DFT results

compound & symmetry & functional & magnetic moment per atom [μB/atom] \\
\hline
Sr₃Ca₄Zn & P4/mmm, No. 123 & r2SCAN meta-GGA & 0.07 \\
Li₂PaGeSe₄ & P2/m, No. 10 & r2SCAN meta-GGA & 0.12 \\
FeAl₂ & Cmcm, No. 63 & r2SCAN meta-GGA & 0.54 \\
MgIrAsO₆ & P3̄1c, No. 163 & r2SCAN meta-GGA & 0.00 \\